DFT results

The (110) facet of CsClF [I4/mmm, #139] (6.0 Å slab) was studied in vdW-DF2, where its electron affinity (EA) equals 2.7 eV.